formula & case & method & remark & result \\
\hline
defect complex of an oxygen vacancy and an added nitrogen atom near the a-Al2O3/a-InGaZnO4 heterointerface & 2.5 Å into the amorphous InGaZnO4 from interface 2 & DFT-r2SCAN & one site in one model; the glass itself may hold the carrier; the defect moves or rebonds away from this site; includes a wider rearrangement of the stack; an unsure charge correction; the same calculation in HSE06 missed its lab check & transition level above valence band of amorphous InGaZnO4 (+4/-1) 1.15 eV \\
N on O's site with added F near the interface of amorphous SiO2 on amorphous InGaZnO4 & 3.0 Å into the amorphous InGaZnO4 from interface 1 & HISS & one site in one model; a metastable level in HSE06; the glass itself may hold the carrier; includes a wider rearrangement of the stack; an unsure charge correction; its depth differs with its charge; the same calculation in HSE06 missed its lab check & transition level above valence band of amorphous InGaZnO4 (+2/+1) 3.17 eV \\